First-principles data

SiC (space group F-43m), Sc on Si's site at the C core of the 90° Shockley partial, Burgers vector 1/6⟨112⟩, line along ⟨110⟩, glide plane (111), core structure: glide set, with the double-period reconstruction, one defect per 12.3 Å of line by HSE06 on r2SCAN geometries (remark: the same calculation in r2SCAN missed its lab check in Si) -> segregation energy from the bulk (charge state -1) to the dislocation core (charge state 0), Fermi level at mid-gap, sign chosen so that positive means attraction 1.57 eV, defect–dislocation interaction energy at defect charge q = 0, with attraction counted as positive 2.12 eV, defect–dislocation interaction energy at defect charge q = -1, with attraction counted as positive 1.46 eV